DFT results

With DFT-r2SCAN, we obtain for La₃PtAu₂ in Immm a width of the photon-energy range with hyperbolic dispersion of 0.00 eV and an interband ε2 averaged over 800–2500 nm of 39.